{"compound": "monoclinic Ga3InN2As2", "space_group": "Pm", "method": "DFT-PBE", "remark": "doubtful: it includes the strain energy of another functional's geometry", "energy of mixing from In2NAs and Ga2NAs in the Pmc21 structure [meV/atom]": 39.16}